| crystal | space group | case | theory | DOS within ~0.4 eV of E$_{F}$ [states/eV per atom] |
|---|---|---|---|---|
| Hf$_{12}$ZrAl$_{3}$ | P4/mmm, No. 123 | neutral antisite zirconium on the aluminum sublattice (site 2 of 2), 32-atom cell | SCAN+rVV10 | 1.032 |
| RuBi2O6 | C2/m | Te substituting for Bi (8-fold site), 1 in 8 | r2SCAN+SOC | 0.324 |